Calculated properties

CsOsF6 (cesium hexafluoroosmate(V)) in #166 by DFT-r2SCAN → ⟨V_Bader⟩(Cs) 35.4 Å³, ⟨V_Bader⟩(Os) 10.5 Å³, ⟨V_Bader⟩(F) 17.0 Å³